First-principles data

Within DFT (PBEsol), BiCu2Sn4 (R-3m) (remark: without LO-TO splitting) is found to have a top zone-centre optical mode of 161 cm-1.
Within DFT (PBEsol), CaCu2SiSe4 (I-42m) is found to have a ΔE_f of -0.7 eV per atom.
MgCdGe2As4 (I-4) was studied in rMGGAC, where its m_h* (harmonic average over directions) equals 0.246 m₀.
In2Ga2AsP3 (C2) was studied in r²SCAN+D3(BJ), where its V/N equals 23 Å^3/atom.
BaEuRu2Ir2Ge4 (C222) was studied in r2SCAN meta-GGA, where its electronic DOS in a window of about ±0.4 eV centered on the Fermi energy equals 0.812 states/eV per atom, its spin polarization near the Fermi level equals 55.22 %, its G_H equals 62.95 GPa, its polycrystalline Young's modulus (Hill) equals 153.2 GPa, its highest Γ-point phonon frequency of the simulation cell equals 270.1 cm-1 and its largest atomic spin magnetic moment equals 6.832 μ_B.
CoFeSb (P4/nmm) was studied in r²SCAN-L (remark: doubtful: it includes the strain energy of another functional's geometry), where its ΔE_f equals 0.0 eV per atom.
Within r2SCAN meta-GGA, In5GaAs2Bi4 (C2) is found to have a lowest zone-center optical phonon frequency (negative if imaginary) of 27.39 cm-1.
SrCuBi (P-6m2) was studied in PET-OMat-S (machine-learned potential), where its c44 equals 19.18 GPa, its Voigt-Reuss-Hill Poisson ratio ν_VRH equals 0.240, its longitudinal wave speed c_L in a polycrystal equals 3.143 km s⁻¹, its shear sound speed (polycrystalline) equals 1.838 km s⁻¹ and its Debye temperature from elastic wave velocities equals 198.7 K.
Within DFT (PBEsol), 27R-SiC (R3m) (+1.5% uniaxial strain along [1-100]) is found to have a calculated minimum direct band gap of 3.033 eV. In experiments on unstrained SiC (cubic, F-43m), the smallest direct gap is 6.0 eV (300 K).
Y2O2S (C2/c) was studied in DFT (PBEsol), where its static k value equals 24. In the lab, Y2O2S (P-3m1) shows a static permittivity of 18 (approximate).
Within HSE06 hybrid DFT, TiNiSi4 (P4/mmm) (+1.6% biaxial strain in the (100) plane) is found to have an electronic DOS in a window of about ±0.2 eV centered on the Fermi energy of 0.289 states/eV per atom.
Within DFT (PBEsol), Ti5VC3 (P31m) is found to have a V/N of 12 Å^3/atom.
Mg4PdSn (I422) was studied in HSE06 hybrid DFT, where its bulk modulus B equals 58 GPa.
Within DFT (PBEsol), Hg2Zn4SeTe5 (P3m1) is found to have a G_H of 19.28 GPa, a polycrystalline Young's modulus (Hill) of 50.99 GPa, a c11 of 73.60 GPa, a c12 of 37.28 GPa, a c13 of 29.29 GPa and a c33 of 93.53 GPa.
Within DFT-LDA, HfSn2Se6 (C2/m) (remark: doubtful: it includes the strain energy of another functional's geometry) is found to have a ΔE_f of -0.6 eV per atom.
LaIrZn (P-6m2) (+2.4% uniaxial strain along [1-100], other dimensions held) was studied in r2SCAN meta-GGA, where its electronic DOS in a window of about ±0.2 eV centered on the Fermi energy equals 0.464 states/eV per atom, its average v_F equals 4.380 10⁵ m/s, its strain-induced change in total energy equals 5.260 meV atom⁻¹ and its applied uniaxial stress (σ > 0 for tension) equals 2.980 GPa.
1T-HfSe2 (-1.6% uniaxial strain along [11-20]) was studied in r²SCAN+D3(BJ), where its cell length a equals 3.738 Å, its lattice parameter c equals 6.216 Å, its crystal density equals 7.501 g/cm³, its avg. NN distance r_NN equals 2.653 Å, its min. Se–1NN distance equals 2.653 Å and its first-shell Se bond distance (max.) equals 2.666 Å. Measurements on unstrained HfSe2 (CdI2 type, P-3m1) find a = 3.748 Å. Measurements on unstrained HfSe2 (P-3m1) find a density of 7.46 g/cm³.
Within HSE06 hybrid DFT, MnCN2 (R-3m) is found to have a total magnetic moment per atom of 0.0 Bohr magnetons per atom.
Within HSE06 hybrid DFT, SiGe3 (R3m) (+1.5% biaxial strain in the (0001) plane) is found to have a calculated band-gap energy of 0.7 eV.
Within SevenNet-l3i5 (machine-learned potential), CdZnSi2Sb2P2 (C2) is found to have a ΔE_f of -0.1 eV per atom.
Ti6TeSe3 (Amm2) was studied in r²SCAN+D3(BJ), where its V/N equals 19 Å^3/atom.
CaZn (Pm-3m) was studied in BEEF-vdW, where its V/N equals 26 Å^3/atom.
Cd4SSe2Te (Cmmm) was studied in DFT (PBEsol), where its lowest zone-center optical phonon frequency (negative if imaginary) equals -30.53 cm-1.
Within DFT (PBEsol), Al3As2Sb (I-4m2) (+1.5% biaxial strain in the (110) plane) is found to have a lowest zone-center optical phonon frequency (negative if imaginary) of 68.35 cm-1, an isotropic average of the lattice thermal conductivity tensor at room temperature of 33.76 W m-1 K-1, a 300 K lattice thermal conductivity (LTC) transverse to the c axis of 38.29 W m-1 K-1 and a directionally averaged lattice thermal conductivity at room temperature without isotope scattering of 34.20 W m-1 K-1.
Within MACE-MPA-0 (machine-learned potential), ScPtP (F-43m) (remark: without LO-TO splitting) is found to have a top zone-centre optical mode of 246 cm-1.
Ba2PdAuP2 (P-6m2) (at 6 GPa) was studied in MACE-MPA-0 (machine-learned potential), where its V/N equals 23 Å^3/atom.
ZrSi2C3 (Imm2) was studied in vdW-DF2, where its calculated band-gap energy equals 0.6 eV.
Within DFT-LDA, Al2BAs3 (I-4m2) (remark: without LO-TO splitting) is found to have a top zone-centre optical mode of 589 cm-1.
MgY2Ag (P4/mmm) was studied in HSE06 hybrid DFT, where its lowest zone-center optical phonon frequency (negative if imaginary) equals 87.94 cm-1.
Pd3InSnBi (R3) (on the lattice of Au3InSnBi) was studied in DFT (PBEsol) (remark: without LO-TO splitting), where its top zone-centre optical mode equals 144 cm-1.
Within HSE06 hybrid DFT, Co8AgPd (C2/m) (remark: doubtful: the cell isn't fully relaxed) is found to have a V/N of 13 Å^3/atom.
CdIr3 (Imm2) was studied in mBEEF, where its V/N equals 15 Å^3/atom.